Simulation summary

| formula | symmetry | case | method | result |
|---|---|---|---|---|
| FeNi3S4 | #215 | - | optB88-vdW+SOC | density of states within about 0.2 eV of the Fermi level 0.620 states/eV per atom; largest spin moment on one atom 0.919 μB; largest orbital moment on one atom, in size 0.015 μB |
| TaNi2Cu | #139 | at the lattice parameters of HfNi2Cu | LAK | density of states within about 0.2 eV of the Fermi level 0.686 states/eV per atom; mean Fermi velocity 1.800 10⁵ m/s; largest spin moment on one atom 0.062 μB |
| PbSi5C2 | Amm2 | - | r²SCAN | density of states within about 0.2 eV of the Fermi level 0.195 states/eV per atom |
| LiCuH | #123 | - | BEEF-vdW | density of states within about 0.2 eV of the Fermi level 0.234 states/eV per atom; mean Fermi velocity 8.275 10⁵ m/s; Drude plasma energy (mean over directions) 6.798 eV; Drude plasma energy (in the basal plane) 7.096 eV; Drude plasma energy (along c) 6.160 eV; resistivity times mean free path, ρλ (mean over directions) 9.275 10⁻¹⁶ Ω m² |
| Ni2CuIn | #225 | - | LDA | density of states within about 0.2 eV of the Fermi level 0.565 states/eV per atom; mean Fermi velocity 5.335 10⁵ m/s; energy relative to the I4/mmm structure 23.10 meV/atom |
| V5Ru | #65 | (100)-plane biaxial strain: +1.5% | GGA-PBEsol | density of states within about 0.2 eV of the Fermi level 0.977 states/eV per atom; energy relative to the unstrained cell 5.038 meV/atom; mean in-plane stress, positive in tension 3.983 GPa |
| PtAg3 | #221 | (111)-plane biaxial strain: +2% | GGA-PBEsol | density of states within about 0.2 eV of the Fermi level 0.308 states/eV per atom; energy relative to the unstrained cell 8.558 meV/atom; mean in-plane stress, positive in tension 4.234 GPa |
| Ta2Se3 | #11 | (100)-plane biaxial strain: -1.2% | r²SCAN | density of states within about 0.2 eV of the Fermi level 0.371 states/eV per atom; energy relative to the unstrained cell 2.989 meV/atom; mean in-plane stress, positive in tension -2.133 GPa |
| PtI2Br2 | P2/m | - | rVV10 | density of states within about 0.2 eV of the Fermi level 0.698 states/eV per atom; shear modulus (Hill average) 9.31 GPa; Young's modulus (Hill average) 25.18 GPa; Poisson's ratio (Hill average) 0.352 |
| AlB3As4 | #160 | at the lattice parameters of AlB3P4 | LDA | density of states within about 0.2 eV of the Fermi level 0.130 states/eV per atom |
| Nb2VC3 | #164 | - | WC | density of states within about 0.2 eV of the Fermi level 0.426 states/eV per atom |
| Ca2Cu2AsSb | #187 | (10-10)-plane biaxial strain: +2.4% | LDA | density of states within about 0.2 eV of the Fermi level 0.182 states/eV per atom; energy relative to the unstrained cell 9.131 meV/atom; mean in-plane stress, positive in tension 2.797 GPa |
| TiPd4 | #87 | at the lattice parameters of CrPd4 | HSE | density of states within about 0.2 eV of the Fermi level 0.725 states/eV per atom |
| Ta2Ag | #139 | - | AM05 | density of states within about 0.2 eV of the Fermi level 0.614 states/eV per atom; mean Fermi velocity 5.502 10⁵ m/s |
| MgAgCu2 | #139 | - | GGA-PBEsol | density of states within about 0.2 eV of the Fermi level 0.297 states/eV per atom; mean Fermi velocity 11.43 10⁵ m/s; shear modulus (Hill average) 41.38 GPa; Young's modulus (Hill average) 110.0 GPa; elastic constant C11 135.0 GPa; elastic constant C12 85.82 GPa |
| SrMg2Cu | R3m | - | WC | density of states within about 0.2 eV of the Fermi level 0.655 states/eV per atom; mean Fermi velocity 5.656 10⁵ m/s |